Calculated properties

HSE06 on r²SCAN geometries predicts that an In atom (bonded to 6 O; 2.56 Å from the defect) at interstitial H (charge -1; as a hydroxyl; nearest metals Zn at 2.5 Å, In at 2.6 Å, In at 2.6 Å, Zn at 2.7 Å and In at 2.9 Å) in indium zinc oxide (amorphous, 2 In per 1 Zn) (remark: such values missed their lab check, which had only other elements; a learned potential made the glass; it may ionize in a larger cell; metals trap two of the electrons, and in HSE06 such forms are almost never as stable as charge +1; includes a lasting rearrangement of the glass) has a nuclear quadrupole interaction constant C_Q(¹¹⁵In) of -133 MHz.